Calculated properties

r²SCAN predicts that Y2PS [R-3m, #166] has a 11 component of the elastic stiffness tensor in Voigt notation of 174 GPa, a 12 component of the elastic stiffness tensor in Voigt notation of 45.9 GPa, a 13 component of the elastic stiffness tensor in Voigt notation of 61.1 GPa, a 33 component of the elastic stiffness tensor in Voigt notation of 148 GPa, a 44 component of the elastic stiffness tensor in Voigt notation of 78.4 GPa and a 14 component of the elastic stiffness tensor in Voigt notation of 22.1 GPa.